First-principles data

When Sr4SnP [P4/mmm] is calculated with PBEsol, the ΔHf is -0.7 eV per atom. When Ca2ZnCdP2 [P2/m] is calculated with PBEsol, the ΔHf is -0.7 eV per atom. We ran OFR2 on Co3Ni2Cu5 [P3m1] and found that its ΔHf is 0.0 eV per atom. When tetragonal intermetallic HfZn8 [I4/mmm] is calculated with HSE06 (remark: doubtful: it includes the strain energy of another functional's geometry), the ΔHf is 0.0 eV per atom. When Ti3CN2 [P4/nmm] is calculated with MACE-MPA-0 (machine-learned potential), the ΔHf is -1.5 eV per atom. We ran PBEsol on ScZrSi [P4/nmm] and found that its ΔHf is -0.7 eV per atom. We ran MACE-MPA-0 (machine-learned potential) on orthorhombic NiSbAs [Pmn2_1] and found that its ΔHf is -0.2 eV per atom. We ran HSE06 on monoclinic Cs3HSe2O8 [C2/m] and found that its ΔHf is -1.3 eV per atom. When monoclinic lanthanum cobalt platinum silicide (La2Co7PtSi2) [C2/m] is calculated with LDA (remark: doubtful: it includes the strain energy of another functional's geometry), the ΔHf is -0.4 eV per atom. We ran HSE06 on MnCo4Pd [P2/m] (remark: doubtful: it includes the strain energy of another functional's geometry) and found that its ΔHf is -0.1 eV per atom. We ran PBEsol on tetragonal intermetallic MgRh2Zn2 [P4/mbm] and found that its ΔHf is -0.4 eV per atom. When orthorhombic intermetallic Fe3Ir [Pmmn] is calculated with LDA (remark: doubtful: it includes the strain energy of another functional's geometry), the ΔHf is -0.2 eV per atom.